Computed values

| Crystal | Space group | Case | Method | Remark | Result |
|---|---|---|---|---|---|
| bare TiN(100) | - | reaction HfCp2Cl2 → Hf(C5H5)Cl2* + C5H5* (HfCp2Cl2 = dichlorobis(cyclopentadienyl)hafnium), 1.16 nm² cell | rev-vdW-DF2//r²SCAN+rVV10 | r2SCAN+rVV10 missed its lab check on barriers; the path was followed in a higher electronic state | transition-state energy relative to the adsorbed state 1.11 eV; ΔE‡ relative to the separated reactants 0.08 eV |
| amorphous HfO2 with 6.7 OH/nm² | - | reaction O-H* + HfCl4 → O-HfCl3* + HCl at a full inhibitor layer of trimethoxy(propyl)silane (bound by Si(nPr)(OMe)3 + H* → SiC5H13O2* + CH4O; 2.5 per nm²), 1.19 nm² cell, gas at 10 Pa | transition-state theory on optB88-vdW//r²SCAN+rVV10 | not checked against measurements; from a constrained structure, not a true saddle; one patch of a glass that a learned potential made; the true top may be higher; with estimated vibrations | log10 of the forward rate constant from the adsorbed state (s⁻¹) at 250 °C -2.8 |
| P21/m AuAl(010) roughened by 0.5 monolayer of its own atoms on random lattice sites | - | mean of 2 samples, 160 Å² surface cell, cell with β = 92° | LAK + Boltzmann transport | the same calculation in r2SCAN missed its lab check on pure metals; a wider cell would probably scatter more | fraction of drift momentum lost in surface scattering, 1 - p (0 if specular) 0.728; one surface's contribution to (ρ − ρ0)d in a thick film, averaged over all current directions 14.85 μΩ cm nm; surface-scattering contribution to the resistivity–thickness product per surface, thick-film limit, current along [100] 19.22 μΩ cm nm; added resistivity times thickness per surface of a thick film (current perpendicular to [100]) 10.46 μΩ cm nm |
| diamond (C) | - | interstitial nickel (Ni_i), neutral, 1e20 defects/cm³, 300 K, relaxation-time approximation | HSE06 (partly with r²SCAN force constants) + T-matrix and Boltzmann transport | the same calculation in r2SCAN missed its lab check; from a small supercell, whose images affect the defect strongly; rough, as an atom is too loosely held to be harmonic | frequency up to which the spectral thermal conductivity integrates to 50% of κ_lat 10 THz; Λph at 50% cumulative κph 150 nm |
| adsorbed Cu monomer on compressively strained Rh(111) (1.5%, biaxial) | - | - | transition-state theory on RPBE with PBEsol's prefactor | not checked against measurements | hopping rate per path in the easiest direction at 25 °C 4.6e+10 s⁻¹; hopping rate per path in the easiest direction at 100 °C 9.8e+10 s⁻¹ |
| tetragonal KNbO3(001) thin film (space group P4mm) with gold (001) top and bottom electrodes shorted together | - | 17 cation planes thick, ending in KO, fcc Au strained to fit the film, abrupt single-domain model | r²SCAN+rVV10 | not checked against measurements | out-of-plane strain at the film center relative to bulk with the same in-plane lattice parameters -0.6 %; mean bulk cation–anion polar displacement along the out-of-plane direction 0.14 angstrom |
| monoclinic ZrO2(-111), hydroxylated (4.5 bridging OH per nm²) | - | reaction C5H7O2* + H2 → Hacac + H* at a full inhibitor layer of acetylacetone (enol) (bound by Hacac + OH* → C5H7O2* + H2O; 3.0 per nm²), 1.33 nm² cell, gas at 10 Pa | transition-state theory on optB88-vdW//r²SCAN+rVV10 | r2SCAN+rVV10 missed its lab check on layers' densities and losses | activation energy of the reaction from the adsorbed state, from the local Arrhenius slope at 250 °C 2.31 eV; log10 of the forward rate constant from the adsorbed state (s⁻¹) at 250 °C -10.5; log10(k_−1/s⁻¹) for the reverse step at 250 °C 11.5; Arrhenius desorption energy E_des of the gaseous product, T = 250 °C 0.79 eV; log10 k_des (k_des in s⁻¹) for the gaseous product at 250 °C 11.4; log10 of the reactive sticking probability at 250 °C -24.6 |
| amorphous InZnO_x (In/Zn = 1/2) | - | Zn atom (bonded to 4 O at 1.92 to 2.09 Å), defect-free, quenched sample 2 | LAK on r²SCAN geometries | such values missed their lab check; a learned potential made the glass | ⁶⁷Zn quadrupolar coupling constant C_Q 21.3 MHz |
| clean (0001) surface of ruthenium | - | band of the antisymmetric Ru-S stretch of S bonded to C and three Ru (one mode per cell) at the reacting site after the step EtSH → SEt* + H* (EtSH dissociates at a bond to H), 1.0 nm² cell | DFT-PBEsol | the product may have lower forms | average interatomic distance in the bonds that stretch 2.282 angstrom |
| bare tungsten(110) | - | reaction MoCp2H2 → MoH(C5H5)2* + H* (MoCp2H2 = bis(cyclopentadienyl)dihydridomolybdenum) at a full inhibitor layer of butanethiol (bound by BuSH → C4H9* + S* + ½ H2; 2.7 per nm²), 1.48 nm² cell | rev-vdW-DF2//r²SCAN+rVV10 | not checked against measurements; a spectator ligand has slipped on or left its metal; an unconfirmed saddle; the inhibitors move aside, over an unknown barrier; the top may be a constrained point on the way into the layer | ΔE‡ relative to the separated reactants 0.16 eV; transition-state energy relative to the adsorbed state 0.80 eV; inhibitor-induced shift in transition-state energy (inhibited minus uninhibited surface, each at its best site) 4.63 eV |
| LiPt | P-6m2, hexagonal | - | DFT-HSE06 | not checked against measurements | ballistic-limit conductance per cross-sectional area, current crossing the (0001) plane 0.256 ×10¹⁵ S/m²; ballistic-limit conductance per cross-sectional area, current crossing the (10-10) plane 0.908 ×10¹⁵ S/m²; ballistic-limit conductance per cross-sectional area, current crossing the (11-20) plane 0.956 ×10¹⁵ S/m²; ballistic-limit conductance per cross-sectional area, current crossing the (10-11) plane 0.813 ×10¹⁵ S/m²; direction-averaged specific Sharvin conductance 0.780 ×10¹⁵ S/m² |
| gas-phase reaction e + WO2I2 → WOI2 + O⁺ + 2e | - | - | r²SCAN-D4//ωB97X-D3(BJ) | not checked against measurements | 0 K thermochemical threshold energy 20.93 eV |
| aqueous-phase conversion of [Bi(H2O)8]³⁺ to [Bi(C6H4O2)(H2O)3]⁺ by uptake of C6H4O2²⁻ and loss of 5 H2O | - | ligand, in any protonation state: catecholate | PBE0-D3(BJ)/SMD//B3LYP-D4 with 12 explicit outer waters | the same calculation in ωB97M-V/SMD missed its lab check; the method's mean absolute error on like measurements is 2.2 log units | lg K for complex formation at 25 °C 24.3 |
| H–Si(110) (every top-layer Si singly H-terminated) | - | reaction GeH4 → GeH3* + H* (opening one of the surface's Si-Si bonds), 1.25 nm² cell, gas at 10 Pa | transition-state theory on optB88-vdW//r²SCAN+rVV10 | r2SCAN+rVV10 missed its lab check on sticking probabilities; the product can fall back, so it assumes a further step that takes 1 s; with estimated vibrations | log10 of the site-normalized net reaction rate in s⁻¹ at 150 °C, with competing channels neglected -25.3; log10 of the site-normalized net reaction rate in s⁻¹ at 250 °C, with competing channels neglected -20.1; log10 of the site-normalized net reaction rate in s⁻¹ at 350 °C, with competing channels neglected -17.8; log10 of the site-normalized net reaction rate in s⁻¹ at 450 °C, with competing channels neglected -16.9 |
| methylated a-SiO2 (SiOCH model) with 2.8 Si-CH3 and 1.4 OH per nm² | - | reaction O-H* + GeCl4 → O-GeCl3* + HCl, 1.45 nm² cell | r²SCAN+rVV10 | one patch of a glass that a learned potential made; the slab may have a lower form | atoms-in-molecules (AIM) charge of the reacting O atom at the transition state -1.43 e; atoms-in-molecules (AIM) charge of the reacting H atom at the transition state 0.59 e; atoms-in-molecules (AIM) charge of the reacting Ge atom at the transition state 2.07 e; atoms-in-molecules (AIM) charge of the reacting Cl atom at the transition state -0.61 e |
| a-InGaZnO4 | - | In atom (neighbours O at 2.11, 2.15, 2.17, 2.19 and 2.24 Å; nearest metal Zn at 3.13 Å; 2.07 Å from the defect) with the most spin in its sphere at an O vacancy (charge +1; the missing O was bonded to 3 In and 1 Ga; nearest metals In at 2.1 Å, In at 2.3 Å, Ga at 2.3 Å, In at 2.5 Å and Ga at 3.4 Å) | DFT-r2SCAN | not checked against measurements; a learned potential made the glass; it may ionize in a larger cell; this method's Ga and In couplings were 30 to 70% too small in two measured radicals; the isotropic part lacks core polarization; this form is never the stable one in HSE06 | ¹¹⁵In isotropic hyperfine coupling constant 1335 MHz; smallest-magnitude eigenvalue of the In-115 hyperfine matrix 1313 MHz; intermediate-magnitude principal value of the ¹¹⁵In hyperfine tensor 1314 MHz; largest-magnitude eigenvalue of the In-115 hyperfine matrix 1377 MHz |
| zinc-blende ZnSe | - | defect pair of interstitial hydrogen and interstitial hydrogen (H_i–H_i), in its lowest form at each charge | DFT-r2SCAN | the pair may not be bound; not checked against measurements | Ω_rel for q = +2 with EF at the valence-band maximum 32.5 Å^3; relaxation volume for q = +2, EF at the CBM 53.5 Å^3; minimum dE_f/dε over defect orientations for biaxial tensile strain in the (001) plane, q = +2, EF at the VBM -119 meV/%; max. slope of formation energy vs. (001) biaxial tensile strain across orientational variants of the defect, q = +2, EF = VBM -92 meV/%; dE_f/dε for uniaxial stress ∥ [110] (ε > 0 in tension, q = +2, EF = E_VBM, min. over orientations) -77 meV/%; formation energy change per unit tensile strain under [110] uniaxial stress, highest value over orientations, q = +2, EF at the valence band maximum -42 meV/% |
| aqueous [Hf(C5H7O2)(OH)3(H2O)] | - | distorted octahedral, singlet, ligand bound by 2 carbonyl O; ligand, in any protonation state: acetylacetonate | ωB97M-V/SMD//B3LYP-D4 with no outer waters | - | net atomic charge of hafnium from intrinsic atomic orbitals 1.70 e; intrinsic atomic orbital charge on the acetylacetonate ligand -0.42 e; IAO charge on the water ligand 0.17 e; mean partial charge per coordinated hydroxide in the intrinsic atomic orbital basis -0.49 e; IAO charge on the most positive H 0.438 e |
| the reaction CH3C(CH3)N* → CH3C(CH2)N* + H* on Co(0001) | - | - | rev-vdW-DF2 | - | r(C···H) of the scissile bond in the transition structure 1.55 angstrom; rigid-slab imaginary frequency at the first-order saddle point, given as a positive number 992 cm-1; total net Bader charge of the adsorbed species in the TS geometry -0.79 e; ΔZPE‡ (forward) -0.16 eV |
| amorphous InGaO_x (In/Ga = 3/1) | - | O atom (bonded to 2 In and 1 Ga; to 3 In and 1 Ga without the defect; 2.32 Å from the defect) at an O vacancy (charge +2; the missing O was bonded to 1 In and 2 Ga; nearest metals Ga at 2.0 Å, Ga at 2.1 Å, In at 2.2 Å, Ga at 3.2 Å and In at 3.2 Å) | DFT-r2SCAN | such values missed their lab check; a learned potential made the glass; the sign means little, as η is near 1 | C_Q(¹⁷O) 4.17 MHz; asymmetry parameter η of the electric field gradient tensor 0.90 |
| rs-MgO (16-f.u. supercell, 1 Mg replaced with Be) | - | (001) film clamped to the lattice of VN, space group Cm, pseudocubic axes a ≤ b, single domain at 0 K and fixed strain | DFT-PBEsol | the same calculation in r2SCAN+rVV10 missed its lab check; r2SCAN+rVV10 misses the rise in permittivity seen in real (Be,Mg)O films | minimum eigenvalue of the total (electronic + ionic) dielectric tensor 10.1; second-largest eigenvalue of the total (electronic + ionic) dielectric tensor 11.4; static dielectric constant εs (largest principal component) 14.8 |
| substitutional Hf on the S site in freestanding 2H-MoS2 monolayer | - | - | r²SCAN+rVV10 | not checked against measurements | formation energy when neutral (from hcp Hf and α-S) 2.79 eV |
| rutile TiO2 with 1 Be for Ti and 2 Ta for Ti in 16 formula units | - | lowest arrangement found, stress-free, space group Cm, the ideal rutile cell's axes a ≤ b | r²SCAN+rVV10 | not checked against measurements; the rutile cell is partly reconstructed; the rutile cell can't hold a distortion that may lower it; undoped rutile TiO2 comes out much too soft; includes local shifts around the defects | mean polar displacement Δ_Ti along a 0.018 angstrom; average Ti polar off-centering along b 0.006 angstrom; average c-axis polar displacement of titanium atoms 0.000 angstrom |
| amorphous multicomponent oxide with In, Ga and Zn cations in a mole ratio of 2:1:1 | - | O atom (bonded to 4 In; 2.93 Å from the defect) at interstitial H (charge -1; as a hydroxyl; nearest metals Zn at 2.3 Å, In at 2.6 Å, In at 2.7 Å, In at 3.0 Å and In at 3.0 Å) | LAK on r²SCAN geometries | such values missed their lab check; a learned potential made the glass; it may ionize in a larger cell; metals trap two of the electrons, and in HSE06 such forms are almost never as stable as charge +1 | C_Q(¹⁷O) -2.85 MHz |
| bare β-Ga2O3(010) | - | O atom (in C5HF6O2; bonded to C; accepting an H bond from O) of reacted hexafluoroacetylacetone (enol) (split into C5HF6O2 (on Ga and O) and H (on O)), coverage 0.73 per nm² | PBEsol ΔSCF on r²SCAN+rVV10 geometries | its lab check passed, but had no case like this; the surface is metastable, as it has a lower form; other products may be lower | O 1s BE (vs. E_vac of the adsorbate-free surface, one-point calibration to experiment) 537.58 eV; O 1s binding energy shift relative to the substrate peak 1.16 eV |
| MoC | P-6m2, hexagonal | dissolved Co, rich limits set by the pure elements or spontaneous vacancies, ignoring other compounds | PBEsol on r²SCAN geometries | not checked against measurements | Q_int (equilibrium, Mo-rich, from the most stable site) 4.67 eV; Q_int (equilibrium, C-rich, from the most stable site) 5.11 eV |
| Mn at the Σ11 (113)[1-10] STGB in fcc Ir | - | substituting for Ir, 1.17 solute atoms per nm² | PBEsol + Landauer transport | the same calculation in r2SCAN missed its lab check on pure metals' clean boundaries; what a magnetic solute adds depends strongly on the functional; may not be converged | segregation-induced change in GB specific resistance 0.038 fΩ m²; resistance-area product 0.317 fΩ m²; mean electron reflection probability 39.4 %; Landauer conductance per unit area 1.244 ×10¹⁵ S/m² |
| two-atom system of uncharged Se and Ba in free space | - | lowest electronic state found, head-on collision, by centre-of-mass energy | scalar-relativistic MP2 | not checked against measurements | minimum approach distance at an energy of 1 eV 2.040 angstrom; minimum approach distance at an energy of 3 eV 1.959 angstrom; minimum approach distance at an energy of 10 eV 1.779 angstrom; minimum approach distance at an energy of 30 eV 1.530 angstrom; minimum approach distance at an energy of 100 eV 1.221 angstrom; minimum approach distance at an energy of 300 eV 0.938 angstrom |
| the reaction CH3N(CH)CH2CH2N(CH3)CH3* → CH3N(CH)CH2CH2N(CH2)CH3* + H* on Al/Co-terminated CoAl(110) | - | - | optB88-vdW//rev-vdW-DF2 | not checked against measurements | ΔE_rxn (species adsorbed separately) -0.08 eV |
| P(CH3)3(ads) on Al-terminated CuAl2(001), θ phase | - | - | optB88-vdW//rev-vdW-DF2 | the same calculation in rev-vdW-DF2 missed its lab check on binding energies | adsorption Gibbs free energy ΔG_ads(T, p) at T = 200 °C and p = 10 Pa, harmonic approximation 0.00 eV; adsorption Gibbs free energy ΔG_ads(T, p) at T = 300 °C and p = 10 Pa, harmonic approximation 0.24 eV; adsorption Gibbs free energy ΔG_ads(T, p) at T = 400 °C and p = 10 Pa, harmonic approximation 0.48 eV |
| the reaction CH2C(C)O* → CHC(C)O* + H* on Mo(110) | - | - | rev-vdW-DF2 | - | r(C···H) of the scissile bond in the transition structure 1.67 angstrom; rigid-slab imaginary frequency at the first-order saddle point, given as a positive number 1045 cm-1; total net Bader charge of the adsorbed species in the TS geometry -2.03 e; ΔZPE‡ (forward) -0.19 eV |
| amorphous multicomponent oxide with In, Ga and Zn cations in a mole ratio of 4:2:3 | - | Zn atom (bonded to 4 O at 1.86 to 2.13 Å), defect-free, quenched sample 3 | HSE06 on r²SCAN geometries | such values missed their lab check; a learned potential made the glass | ⁶⁷Zn quadrupolar coupling constant C_Q 26.9 MHz |